{"compound": "amorphous In-Ga-Zn oxide (In:Ga:Zn = 3:1:1)", "system": "O atom (bonded to 2 In and 2 Ga; 3.95 Å from the defect) at interstitial H (charge +1; as a hydroxyl; nearest metals Ga at 2.5 Å, Zn at 2.6 Å, In at 2.7 Å, In at 2.9 Å and In at 3.1 Å)", "method": "r2SCAN meta-GGA", "remark": "such values missed their lab check; a learned potential made the glass", "quadrupole coupling C_Q of ¹⁷O [MHz]": 4.13, "field-gradient asymmetry η": 0.18}
{"compound": "β-Ga2O3 (C2/m) with I on 2.78% of the O sites (1.6×10²¹ cm⁻³)", "system": "periodic array of neutral dopants, site beside 3 Ga (1 of them tetrahedral), at the undoped r2SCAN lattice, no spin-orbit coupling", "method": "r2SCAN meta-GGA", "remark": "the same calculation in HSE06 missed its lab check; forms that distort the whole host were lower", "optical effective mass of the electrons [m_e]": 0.482, "unscreened plasma energy [eV]": 2.13}
{"compound": "gas-phase dissociative electron attachment e⁻ + GaMe2(CH2tBu) → GaMe2⁻ + CH2tBu", "method": "r2SCAN-D4//ωB97X-D3(BJ)", "remark": "not checked against measurements", "thermochemical threshold energy at 0 K [eV]": 1.96}
{"compound": "dissociation of TiCl4* into TiCl3* and Cl* on the Si-terminated TiSi(210) surface (lattice parameters b < c < a)", "method": "optB88-vdW//rev-vdW-DF2", "remark": "this method puts whole depositions too far uphill", "reaction energy (each species adsorbed separately) [eV]": -0.16}
{"compound": "amorphous GaZnO_x (Ga/Zn = 1/2)", "system": "O atom (neighbours Ga at 1.93 Å (which has 4 O), Ga at 1.97 Å (4 O), Zn at 2.05 Å (4 O), Ga at 2.08 Å (4 O); 2.69 Å from the defect) at an O vacancy (charge +2; the missing O was bonded to 2 Ga and 2 Zn; nearest metals Ga at 2.1 Å, Zn at 2.4 Å, Zn at 2.8 Å, Ga at 3.0 Å and Zn at 3.4 Å)", "method": "HSE06 on r2SCAN geometries", "remark": "such values missed their lab check; a learned potential made the glass; includes a lasting rearrangement of the glass", "quadrupole coupling C_Q of ¹⁷O [MHz]": -2.53, "field-gradient asymmetry η": 0.59}
{"compound": "zinc-blende GaP", "space_group": "F-43m", "system": "vacancy of Ga next to a vacancy of P, charge +1, spin 1/2, about Cs symmetry, nucleus: P with 4 Ga at 2.36 to 2.38 Å, 3.86 Å from the atom with the most spin, mean of 2 alike", "method": "HSE06 hybrid DFT", "remark": "the isotropic part lacks core polarization", "isotropic ³¹P hyperfine coupling a [MHz]": 33.6, "axial ³¹P hyperfine coupling b (A∥ = a + 2b) [MHz]": 17.8}
{"compound": "Ta(N(CH3)2)4(NH3) adsorbed on N-terminated ε-TaN(10-11)", "method": "RPBE//rev-vdW-DF2", "remark": "the same calculation in rev-vdW-DF2 missed its lab check; some starts fell apart, so it may be short-lived", "formation energy (against Ta(s), CH4(g), NH3(g) and H2(g)) [eV]": 8.85}
{"compound": "pristine TiN(100)", "system": "reaction C6H6 → C6H5* + H* (by C-H scission, on the surface's metal atoms), surface cell area 1.16 nm²", "method": "RPBE//r2SCAN+rVV10", "remark": "r2SCAN+rVV10 missed its lab check on barriers; its electronic state is in doubt", "activation barrier (from the adsorbed state) [eV]": 1.59, "transition-state energy (relative to the separated reactants) [eV]": 2.00}
{"compound": "first transition state in the aqueous oxidation of the Si-H bond of Si(OSiH3)3-H (a cluster model of silicon's native oxide) by HO2⁻", "system": "3 further explicit waters, etchant at 1 mol/L, multistep oxidation; at this point: Si-O forms", "method": "B3LYP-D4/C-PCM", "Si-H distance (bond to the leaving group) [Å]": 1.459, "magnitude of the imaginary frequency [cm-1]": 89, "Si-O distance (forming bond) [Å]": 2.487, "angle between the forming bond and the bond to the leaving group [degrees]": 76}
{"compound": "WSi2", "system": "(2 1 -1) facet, C11b structure, unreconstructed, vicinal to (110), third lowest-energy edge termination in PBEsol at midway chemical potentials, whose least coordinated atom is W with 5 neighbours, with 1 fewer Si atom per period than the crystal and its terraces would have", "method": "r2SCAN+rVV10 on rescaled PBEsol geometries", "remark": "not checked against measurements", "work function [eV]": 3.80}
{"compound": "decomposition of surface-bound AlHCl to surface-bound AlH and chlorine adatom on Rh(111)", "method": "optB88-vdW//rev-vdW-DF2", "remark": "the same calculation in rev-vdW-DF2 missed its lab check; a bond is so stretched that an adsorbate may be little more than its pieces; the barrier may be far too high, as the path may not begin at the reactant's lowest pose", "activation barrier from the adsorbed reactant [eV]": 0.94}
{"compound": "amorphous Al2O3 film surface with an areal OH density of 7.2/nm²", "system": "reaction [C2H5O]* + Mo(CO)6 → [C2H5O]Mo(CO)5* + CO at a full inhibitor layer of ethanol (bound by EtOH + OH* → C2H5O* + H2O; 5.4 per nm²), less one molecule per cell,, surface cell area 1.11 nm²", "method": "r2SCAN+rVV10", "remark": "not checked against measurements; one patch of a glass that a learned potential made; the slab has a lower form", "transition-state energy (relative to the separated reactants) [eV]": 1.03, "activation barrier (from the adsorbed state) [eV]": 1.78, "reaction energy (from the separated reactants to the adsorbed products) [eV]": 0.48, "reaction energy (from the separated reactants to the separated products) [eV]": 0.49}
{"compound": "the gas-phase dissociation GaF2Br⁻ → GaF2 + Br⁻", "method": "ωB97M-V//ωB97X-D3(BJ)", "remark": "not checked against measurements", "dissociation energy at 0 K [eV]": 2.13}
{"compound": "GaN(0001) with OH and H2O coadsorbed in a 3:1 ratio and occupying all top-layer Ga sites", "system": "band of the bend of OH bonded to Ga (the lower in wavenumber of 2 such; 2 modes per cell), 1.0 nm² surface cell", "method": "DFT (PBEsol)", "remark": "the slab has an unscreened polarization field", "harmonic wavenumber (intensity-weighted mean) [cm-1]": 858}
{"compound": "amorphous Si3N4, surface groups: 4.3 NH2/nm² + 4.3 NH/nm²", "system": "bis(tert-butylimido)bis(dimethylamido)molybdenum adsorbed on a full inhibitor layer of acetylacetone (enol) (bound by Hacac + NH2* → C5H7O2* + NH3; 3.4 per nm²), less one molecule per cell,, surface cell area 1.16 nm²", "method": "transition-state theory on optB88-vdW//r2SCAN+rVV10", "remark": "not checked against measurements; crowded by its periodic images; one patch of a glass that a learned potential made; the slab has a lower form; with estimated vibrations", "Arrhenius activation energy of molecular desorption (250 °C) [eV]": 1.10, "log10 of the rate constant of molecular desorption in s⁻¹ (150 °C)": 6.6, "log10 of the rate constant of molecular desorption in s⁻¹ (250 °C)": 9.1, "log10 of the rate constant of molecular desorption in s⁻¹ (350 °C)": 10.8}
{"compound": "aqueous conversion of [Ti(C2H7O7P2)(OH)(H2O)3]²⁺ (octahedral, singlet, ligand bound by 2 phosphoryl O, protonated at alcohol O and phosphoryl O ×3) to [Ti(C2H7O7P2)(OH)(H2O)4]²⁺ (pentagonal bipyramidal, singlet, ligand bound by 2 phosphoryl O, protonated at alcohol O and phosphoryl O ×3)", "system": "balanced by liquid water; ligand, in any protonation state: 1-hydroxyethane-1,1-diphosphonate", "method": "ωB97M-V/SMD//B3LYP-D4 with 12 explicit outer waters and a learned potential's vibrations", "remark": "not checked against measurements; unsure by about 10 kJ/mol", "standard Gibbs energy change at 25 °C [kJ/mol]": 53.0}
{"compound": "H/Si(100)-(2×1) at one H per dimer atom", "system": "reaction PCl3 → PCl2* + Cl*, surface cell area 1.18 nm²", "method": "r2SCAN+rVV10", "remark": "not checked against measurements", "reaction energy (from the separated reactants to the adsorbed products, with the surface annealed) [eV]": -0.92}
{"compound": "t-ZrO2", "system": "arsenic-on-oxygen substitution, each chemical potential set to the energy per atom of the pure element", "method": "HSE06 hybrid DFT", "remark": "not checked against measurements", "formation energy with Fermi level at valence band top (charge +5) [eV]": -7.96, "formation energy with Fermi level at valence band top (charge +1) [eV]": 5.40, "formation energy with Fermi level at valence band top (charge -1) [eV]": 12.84}
{"compound": "diamond-cubic Ge", "space_group": "Fd-3m", "system": "Fe on Ge's site, net spin 5 μB at charge -1 and 4 μB at charge -2", "method": "DD-r2SCAN", "remark": "such values missed their lab check", "vertical photoionization energy (electron release from charge -2) [eV]": 0.14, "vertical emission energy if radiative (hole capture at charge -2) [eV]": 0.57, "vertical photoionization energy (hole release from charge -1) [eV]": 0.66}
{"compound": "an isolated pair of neutral Fe and Ta atoms", "system": "lowest electronic state found, classical scattering by the repulsive part of the potential, Ta striking Fe at rest, by laboratory energy", "method": "scalar-relativistic r2SCAN", "remark": "not checked against measurements", "nuclear stopping cross section (at 424 eV) [eV Å²]": 578, "nuclear stopping cross section (at 1272 eV) [eV Å²]": 1170, "nuclear stopping cross section (at 4240 eV) [eV Å²]": 2320, "nuclear stopping cross section (at 12721 eV) [eV Å²]": 3880}
{"compound": "amorphous HfO2 film surface with an areal OH density of 6.7/nm²", "system": "reaction O-H* + Ru(EtCp)2 → O-Ru(EtCp)* + EtCpH (Ru(EtCp)2 = bis(ethylcyclopentadienyl)ruthenium) at a full inhibitor layer of ethanol (bound by EtOH + OH* → C2H5O* + H2O; 5.9 per nm²), surface cell area 1.19 nm²", "method": "optB88-vdW//r2SCAN+rVV10", "remark": "not checked against measurements; from a constrained structure, not a true saddle; one patch of a glass that a learned potential made", "transition-state energy (relative to the separated reactants) [eV]": 5.64, "activation barrier (from the adsorbed state) [eV]": 6.71, "shift of the transition-state energy by the inhibitor (inhibited less uninhibited surface, each at its best site) [eV]": 5.24}
{"compound": "S in place of one Mo atom in the top plane of the Mo(100) surface", "method": "r2SCAN+rVV10 on rescaled rev-vdW-DF2 geometries", "remark": "the same calculation in rev-vdW-DF2 missed its lab check on pure metals; run without spin, though it may be magnetic; metastable, as the impurity lies lower away from the site", "substitution energy (S taken from gaseous H2S minus H2, Mo returned to solid Mo) [eV]": -2.18, "segregation energy (from the like site 4.6 Å deep, negative if this site is favored) [eV]": -4.09}
{"compound": "InGaZnO4 with an amorphous structure", "system": "In atom (bonded to 5 O; 3.23 Å from the defect) at an O vacancy (charge 0; the missing O was bonded to 3 In; nearest metals In at 1.7 Å, In at 1.8 Å, In at 2.1 Å, Zn at 3.1 Å and In at 3.2 Å)", "method": "r2SCAN meta-GGA", "remark": "such values missed their lab check, which had only other elements; a learned potential made the glass", "quadrupole coupling C_Q of ¹¹⁵In [MHz]": 197, "field-gradient asymmetry η": 0.85}
{"compound": "Na on In's site in free-standing monolayer InSe", "method": "rev-vdW-DF2", "remark": "the same atoms are lower as another defect; such values missed their lab check", "transition level above valence band (0/-1) [eV]": 1.18, "transition level below conduction band (0/-1) [eV]": 0.28, "transition level relative to the vacuum level (0/-1) [eV]": -4.97, "transition level above valence band (+2/0) [eV]": -0.29, "transition level below conduction band (+2/0) [eV]": 1.75, "transition level relative to the vacuum level (+2/0) [eV]": -6.45}
{"compound": "the gas-phase dissociative ionization e⁻ + IrHCl2 → IrCl2 + H⁺ + 2 e⁻", "method": "ωB97M-V//ωB97X-D3(BJ)", "remark": "not checked against measurements", "thermochemical threshold energy at 0 K [eV]": 16.06}
{"compound": "pristine NiAl(110)", "system": "C atom (bonded to 3 H and C; one of 4 alike) of intact adsorbed SiH3(NiPr2), surface coverage 1.08 nm⁻²", "method": "r2SCAN on r2SCAN+rVV10 geometries", "remark": "partly dissociated, with a bond stretched by over 18%; the hole is probably overscreened in this small cell", "Bader charge of C (with the core hole, counting its charge) [e]": -1.09, "adsorbate's gain of Bader electrons with the core hole (which overstates the charge transfer)": 0.40}
{"compound": "pristine RuAl(110)", "system": "surface Ru atom (bonded to 6 Al and 4 Ru, and to N of the adsorbate; level with the adsorbate-free surface's top heavy atom; one of 2 alike) beside intact adsorbed NH, surface coverage 1.00 nm⁻²", "method": "r2SCAN ΔSCF on r2SCAN+rVV10 geometries", "remark": "its lab check passed, but had no case like this", "core-level Ru 3d5/2 binding-energy shift (relative to the substrate's own line) [eV]": 0.37, "initial-state part of the Ru 3d5/2 shift (relative to the substrate's own line) [eV]": 0.47, "final-state (screening) part of the Ru 3d5/2 shift (relative to the substrate's own line) [eV]": -0.10}
{"compound": "low quartz (SiO2)", "system": "arsenic-on-silicon substitution adjacent to a nitrogen-on-oxygen substitution, charge -1, spin 1/2, about C1 symmetry, nucleus: N with 1 Si at 1.64 Å and 1 As at 1.70 Å, part of the defect, 1.7 Å from the atom with the most spin", "method": "PBEsol on HSE06 geometries", "remark": "this charge is never the stable one", "isotropic ¹⁴N hyperfine coupling a [MHz]": 9.89, "axial ¹⁴N hyperfine coupling b (A∥ = a + 2b) [MHz]": 6.19, "quadrupole coupling eQVzz/h of ¹⁴N [MHz]": 2.79, "net spin on the atom (in its Voronoi cell) [electrons]": 0.110}
{"compound": "cubic In2O3", "system": "magnesium-on-indium substitution adjacent to an oxygen monovacancy, lowest formation energy configuration for each q", "method": "r2SCAN meta-GGA", "remark": "not checked against measurements", "relaxation volume (charge +1, Fermi level at the valence band top) [Å³]": -2.0, "relaxation volume (charge +1, Fermi level at the conduction band bottom) [Å³]": 3.4, "slope of the formation energy with tensile biaxial strain in the (001) plane (charge +1, Fermi level at the valence band top, minimum over orientations) [meV/%]": 19, "slope of the formation energy with tensile biaxial strain in the (001) plane (charge +1, Fermi level at the valence band top, maximum over orientations) [meV/%]": 24, "slope of the formation energy with tensile strain under uniaxial stress along [110] (charge +1, Fermi level at the valence band top, minimum over orientations) [meV/%]": -17, "slope of the formation energy with tensile strain under uniaxial stress along [110] (charge +1, Fermi level at the valence band top, maximum over orientations) [meV/%]": 30}
{"compound": "gas-phase dissociative ionization e⁻ + Cu(nacnac)(PH3) → Cu(PH3) + nacnac⁺ (rearranged) + 2 e⁻", "system": "nacnac: N,N'-dimethyl-2,4-pentanediiminato", "method": "ωB97M-V//ωB97X-D3(BJ)", "remark": "not checked against measurements", "thermochemical threshold energy at 0 K [eV]": 8.52}
{"compound": "the bcc Mo(110) / FeB-type TiSi(010) junction", "system": "listed from the bottom up, matched at 14:3 surface cells, strained by up to 1.6%, each crystal's close-packed rows turned from the last one's by 1°", "method": "r2SCAN + Landauer transport", "remark": "this method missed its lab check on sharp joins of pure metals; an idealized interface; it has moments that may be an artifact; a lower structure may exist", "specific resistance [fΩ m²]": 5.09, "mean electron reflection probability (incident from the lower Mo) [%]": 88.7, "mean electron reflection probability (incident from the upper TiSi) [%]": 46.5, "Landauer conductance per area [×10¹⁵ S/m²]": 0.1328}
{"compound": "aqueous-phase Ge-O bond scission by HCl in the SiGe oxide model cluster Ge(OH)3-OSi(OH)3", "system": "3 additional explicit water molecules, 1 M preassociated etchant, associative pathway", "method": "r2SCAN-D4/SMD//B3LYP-D4", "remark": "this method missed its lab check; the change with temperature is unreliable", "log10 of the Eyring rate per bond in s⁻¹ (80 °C, 1 mol/L of preassociated etchant)": 7.4}